Computed values

formula, case, method, remark, result
surface dissociation step SiHCl2* + * → SiCl2* + H* on Co/Si-terminated CoSi2(110), -, RPBE//rev-vdW-DF2, -, activation barrier from the adsorbed reactant 0.09 eV
Si–Si cleavage step in silicon wet etching by aqueous HF2⁻ with NH4⁺ (cluster model Si(SiH3)2(OH)-SiH3), "associative mechanism, 3 additional explicit waters, preformed etchant complex at 1 mol/L", ωB97M-V/SMD//B3LYP-D4, this method missed its lab check; the change with temperature is unreliable, "Gibbs energy barrier at 80 °C (largest rise from the reactants or any minimum reached first) 97.0 kJ/mol; log10 of the Eyring rate per bond in s⁻¹ (80 °C, 1 mol/L of preassociated etchant) -1.5"
the aqueous cleavage of the Si-O bond of Si(OH)2F-OSiH3 (a cluster model of SiO2) by H3PO4, "3 further explicit waters, etchant at 1 mol/L, associative path", LC-ωPBE-D3(BJ)/SMD//B3LYP-D4, this method missed its lab check; the change with temperature is unreliable, "log10 of the Eyring rate per bond in s⁻¹ (80 °C, 1 mol/L of etchant) 0.8; log10 of the Eyring rate per bond in s⁻¹ (160 °C, 1 mol/L of etchant) 1.0"
"calcium- and titanium-codoped wurtzite AlN, with 16.7% and 16.7% of cation sites occupied, respectively", "(0001) film, -3% epitaxial strain, one Al32Ca8Ti8N48 SQS supercell", DFT (PBEsol), not checked against measurements, lattice constant a 3.157 Å; lattice constant c 5.236 Å